DFT results

crystal	space group	theory	computed band gap [eV]
Hf₃Zr₅N₈	R3̄m, No. 166	HSE06	0.00
Lu(SeO₃)F	P2₁/c, No. 14	r²SCAN	4.84
CuBr₃	P1̄, No. 2	HSE06	0.09
Ca₂Pt₄Zn₅	Fmmm, No. 69	r²SCAN	0.00
Na₂YPuS₄	P2/m, No. 10	HSE06	2.03
V₂Si₂O₇	Fd3̄m, No. 227	HSE06	3.64
Ag₂Cu₃Cl₈	P1̄, No. 2	HSE06	1.68
Na₃Y₂RhO₆	C2/m, No. 12	r²SCAN	2.19